formula & symmetry & case & theory & computed band gap [eV] \\
\hline
HgPbSTe & R3m & - & WC & 0.00 \\
Ni2Cl3Br & C2/m & +2% biaxial strain in the (001) plane & rev-vdW-DF2 & 0.54 \\
Pt3PdSi4 & Pmc2_1 & -1.5% uniaxial strain along [100] & DFT-PBEsol & 0.00 \\
CdMnCl4 & - & sheet & DFT-PBE & 1.99 \\
Mo3TaS8 & P-6m2 & on the lattice of Mo3VS8 & DFT-PBE & 0.00 \\
W2SSe3 & P3m1 & - & rSCAN & 0.91 \\
WMoS3Te & P3m1 & -1.5% biaxial strain in the (0001) plane & GW (G₀W₀@LDA) & 1.01 \\
AuAlCl4 & C2/m & - & GW (G₀W₀@PBE) & 3.22 \\